| Crystal | Symmetry | System | Functional | Adsorption energy of whole N2 in RPBE [eV] |
|---|---|---|---|---|
| Pr3CuSi2 (praseodymium copper silicide) | Pnma | (101) surface plane | RPBE | -1.56 |
| Ti3Si2 (titanium silicide) | P4/mbm | (001) surface plane | RPBE | -3.01 |